Simulation summary

crystal & space group & case & theory & remark & Hf 4f binding energy shift with respect to the pristine bulk [eV] \\
\hline
ordered Hf0.5Zr0.5O2 & Pc & fluorine-for-oxygen substitution adjacent to a lanthanum-for-hafnium substitution, polar orthorhombic phase, Hf and Zr in alternate (001) planes, charge 0, on the O site with 2 Hf at 2.04 to 2.13 Å and 1 Zr at 2.17 Å, atom: Hf with 6 O at 2.08 to 2.23 Å and 1 F at 2.10 Å, 2.1 Å from the defect & PBEsol ΔSCF on r2SCAN geometries & such values missed their lab check, which had only other elements; the frozen core may make Hf's shifts 10 to 20% too large & 0.27 \\